DFT results

compound	symmetry	system	method	remark	result
Tb2O2Te	I4/mmm	(101) surface, 3.7 Å film	DFT-HSE06	-	total magnetic moment per atom 2.40 μB per atom
Cs$_2$AgRhF$_6$(110)	Fm-3m	t$_{film}$ = 6.2 Å	DFT-PBEsol	-	electron affinity (EA) 4.09 eV
ordered In$_{0.4}$Ga$_{0.6}$P$_{0.8}$Sb$_{0.2}$	Cm	carbon on the phosphorus site (CP) (site 4 of 4), 1-in-12 replacement	DFT-HSE06	-	substitution energy E$_{sub}$ 3.29 eV
CsCd$_2$BO$_3$Cl$_2$	R32	-	DFT-r2SCAN	-	formation energy -1.88 eV per atom
SrCuBiS$_3$(001)	P2$_1$/m	t$_{film}$ = 8.4 Å	DFT-PBEsol	-	surface energy γ 0.35 J/m²
CaMgAuIn(110)	C2/m	t$_{film}$ = 8.2 Å	r²SCAN+SOC	-	surface energy γ 0.99 J/m²
ordered AlP$_{0.2}$Sb$_{0.8}$	I-4	-	HISS	-	calculated max. energy gap near E$_F$ 2.028 eV; calculated occupied-unoccupied gap 2.028 eV
TiNbAl$_6$	C2/m	neutral aluminum vacancy defect (VAl) (next to 8 Al, 1 Nb and 3 Ti), 24-atom supercell, elemental reference states	WC	doubtful: it includes the strain energy of another functional's geometry	energy of formation 2.81 eV
Co$_2$Pt$_3$(110)	I4/mmm	t$_{film}$ = 3.8 Å	HSE12s	doubtful: it includes the strain energy of another functional's geometry	surface energy γ 2.05 J/m²
In3Te	P4/mmm	(110) surface, 13.9 Å film	r²SCAN+SOC	-	density of states N(E) averaged over approximately E$_F$ ± 0.2 eV 0.352 states/eV per atom
CuSe$_2$Cl	P2$_1$/c	ultrathin sheet, 1L nanosheet	HSE06+D3(BJ)	-	electron band mass 1.10 m_e
LaIr2Al3	Cmcm	(110) surface, 18.5 Å film	N12	-	workfunction 2.98 eV
Pd$_2$CuIn$_4$(10-11)	R-3m	t$_{film}$ = 7.3 Å	SevenNet-l3i5 (machine-learned potential)	-	surface energy γ 0.62 J/m²
Ag$_3$AsO$_4$ (trisilver arsenate)	P-43n	nickel on the arsenic site (NiAs), 1-in-4 replacement	DFT-r2SCAN	-	density of states N(E) averaged over approximately E$_F$ ± 0.4 eV 0.330 states/eV per atom; electron spin polarization in an energy window around E$_F$ -38.29 %; total spin moment m$_s$ of the cell 5.002 μ_B; largest local magnetic moment (spin contribution) 1.919 μ_B
HfTi2GeO8	Immm	F substituting for O (next to 1 Hf and 2 Ti), 1 in 32	DFT-HSE06	-	calculated max. energy gap near E$_F$ 2.557 eV; calculated occupied-unoccupied gap 0.992 eV; total spin moment m$_s$ of the cell 1 μ_B; largest local magnetic moment (spin contribution) 0.348 μ_B
Ge2SnSiO8	P-1	-	DFT-r2SCAN	-	electron band mass 0.28 m_e
Hf2Ta2SSe7	P3m1	substitutional Sc impurity at the Ta site (Sc_Ta) (next to 3 S and 3 Se), 1 in 6	HSE06+D3(BJ)	doubtful: it includes the strain energy of another functional's geometry	substitution energy E$_{sub}$ -2.77 eV
γ-titanium monoaluminide	P4/mmm	arsenic on the aluminum site (AsAl), x_As = 12.5%	WC	-	density of states N(E) averaged over approximately E$_F$ ± 0.4 eV 0.776 states/eV per atom
Sc$_4$Pd$_2$CuIn	R-3m	-	HSE12	-	density of states N(E) averaged over approximately E$_F$ ± 0.2 eV 0.467 states/eV per atom
TaMoO$_4$(110)	I4$_1$md	t$_{film}$ = 9.7 Å	DFT (LDA)	-	workfunction 5.37 eV
ordered W$_{0.25}$Mo$_{0.75}$	Fm-3m	-	DFT-PBEsol	doubtful: two programs disagree under PBEsol	optical reflectance for 589 nm light 52.99 %; refractive index at 589 nm 3.984; extinction coefficient k at 589 nm 3.010; extinction coefficient k at 193 nm 2.884
HgSnBi2	Fm-3m	(110) surface, 5.4 Å film	DFT-PBEsol	doubtful	workfunction 4.08 eV
CaPt$_3$Al$_2$	P6/mmm	-	DFT-r2SCAN	-	formation energy -1.11 eV per atom
ScCoPdAl	F-43m	neutral antisite cobalt on the aluminum sublattice (CoAl), 32-atom supercell, elemental reference states	DFT-r2SCAN	-	energy of formation 2.06 eV
SrLaAgSe$_3$(100)	P2$_1$/m	t$_{film}$ = 7.6 Å	DFT-HSE06	-	electron affinity (EA) 3.30 eV
Zr$_3$HfTi$_2$GeSi$_2$	Amm2	-	PET-MAD-S 1.6 (machine-learned potential)	-	formation energy -0.79 eV per atom
ordered SnS$_{0.25}$Se$_{1.75}$	-	bismuth on the selenium site (BiSe) (site 7 of 7) in a sheet, 1-in-21 replacement	DFT-r2SCAN	doubtful	workfunction 5.82 eV
NaRuBi$_2$O$_6$(001)	P2$_1$/c	t$_{film}$ = 4.0 Å	DFT-PBEsol	not the ground state	surface energy γ 0.83 J/m²
chalcopyrite CdSiAs2	I-42d	Ga substituting for Cd, 1 in 10	DFT-HSE06	doubtful: it includes the strain energy of another functional's geometry	substitution energy E$_{sub}$ 1.04 eV
MnCuO$_2$	I4$_1$22	-	WC	doubtful: it includes the strain energy of another functional's geometry	formation energy -1.10 eV per atom
Sc$_3$Pt$_2$Ag$_3$	P-62m	-	DFT-HSE06	-	calculated energy band gap 0.00 eV
HfMo$_2$O$_8$ (hafnium molybdate)	P-3m1	ultrathin sheet, 1L nanosheet	DFT-HSE06	-	electron affinity (EA) 5.11 eV